Calculations on Al on Si's site near the interface of nitrided SiO2 on the polar faces of 4H-SiC (3.1 Å into the 4H-SiC from interface 1, the Si face, (0001), of 4H-SiC against nitrided SiO2) with TASK (remark: one site in one model; shallow levels aren't counted) yield a stable charge across the gap of 4H-SiC of -1 e.